## Heusler ZrPd2Al, +2% biaxial strain in the (001) plane
hybrid DFT (HSE06) results
mean carrier speed at the Fermi energy: 4.909 10⁵ m/s
elastic strain energy: 4.247 meV/atom
average in-plane stress (tensile positive): 2.175 GPa